Computed values

formula, space group, case, theory, remark, result
CuInTe2, I-42d, "(110) surface, 6.7 Å film", r²SCAN, -, average nearest-neighbor distance 2.586 Å; z_max − z_min of the slab's atomic positions 4.774 Å; separation of the closest pair of atoms 2.510 Å
beta-tin-type indium antimonide (100), -, d_slab = 11.6 Å, GGA-PBEsol, -, average nearest-neighbor distance 3.021 Å; z_max − z_min of the slab's atomic positions 9.522 Å; separation of the closest pair of atoms 3.019 Å
tetragonal Zr2Fe (101), -, d_slab = 10.4 Å, r²SCAN, -, average nearest-neighbor distance 2.557 Å; z_max − z_min of the slab's atomic positions 8.921 Å; separation of the closest pair of atoms 2.499 Å
ordered InP0.5Sb0.5 (11-20), #160, d_slab = 4.4 Å, GGA-PBE, -, average nearest-neighbor distance 2.598 Å; z_max − z_min of the slab's atomic positions 3.199 Å; separation of the closest pair of atoms 2.518 Å
NiAs-type palladium antimonide (10-10), -, d_slab = 3.5 Å, LDA, -, average nearest-neighbor distance 2.630 Å; z_max − z_min of the slab's atomic positions 1.875 Å; separation of the closest pair of atoms 2.630 Å
Li, Fm-3m, "(001) surface, 17.2 Å film", GGA-PBEsol, -, average nearest-neighbor distance 3.039 Å; z_max − z_min of the slab's atomic positions 15.12 Å; separation of the closest pair of atoms 3.028 Å
LuHf2Zr (11-20), #187, d_slab = 9.7 Å, GGA-PBEsol, -, average nearest-neighbor distance 3.035 Å; z_max − z_min of the slab's atomic positions 8.448 Å; separation of the closest pair of atoms 2.937 Å
TaMoSe4, #59, "nanosheet, 2-layer-thick film", PBE+D3(BJ), -, average nearest-neighbor distance 2.554 Å; thickness d from the bottommost to the topmost atom 9.685 Å; average interlayer spacing 6.303 Å
GeBiTe2, R-3m, "(11-20) surface, 6.2 Å film", GGA-PBEsol, -, average nearest-neighbor distance 2.961 Å; z_max − z_min of the slab's atomic positions 4.420 Å; separation of the closest pair of atoms 2.865 Å
PtNiGe2 (010), #11, d_slab = 5.4 Å, GGA-PBEsol, -, average nearest-neighbor distance 2.358 Å; z_max − z_min of the slab's atomic positions 3.583 Å; separation of the closest pair of atoms 2.297 Å
ZrVWC2 (11-20), #160, d_slab = 6.2 Å, GGA-PBEsol, -, average nearest-neighbor distance 2.034 Å; z_max − z_min of the slab's atomic positions 4.870 Å; separation of the closest pair of atoms 1.962 Å
ordered Mg0.2Hg0.8Te (100), #119, d_slab = 6.9 Å, GGA-PBEsol, -, average nearest-neighbor distance 2.772 Å; z_max − z_min of the slab's atomic positions 5.111 Å; separation of the closest pair of atoms 2.735 Å
Ta2CAl (11-20), #166, d_slab = 7.7 Å, GGA-PBEsol, -, average nearest-neighbor distance 2.290 Å; z_max − z_min of the slab's atomic positions 6.182 Å; separation of the closest pair of atoms 2.075 Å
B2 W0.5Mo0.5 (110), -, d_slab = 13.5 Å, GGA-PBE, -, average nearest-neighbor distance 2.695 Å; z_max − z_min of the slab's atomic positions 11.10 Å; separation of the closest pair of atoms 2.654 Å
ZnGePAs (11-20), #160, d_slab = 4.0 Å, GGA-PBE, -, average nearest-neighbor distance 2.337 Å; z_max − z_min of the slab's atomic positions 2.915 Å; separation of the closest pair of atoms 2.268 Å
marcasite-type iron diselenide (010), #58, d_slab = 8.7 Å, GGA-PBE, doubtful, average nearest-neighbor distance 2.314 Å; z_max − z_min of the slab's atomic positions 7.428 Å; separation of the closest pair of atoms 2.249 Å